At the HSE level, Pb5SeTe4 [C2/m] (+2% biaxial strain in the (010) plane) shows a volume of 34 Å³ per atom.
According to r²SCAN, LiMgTlF4 [I4mm] (remark: without LO-TO splitting) has a highest zone-center phonon frequency of 544 cm⁻¹.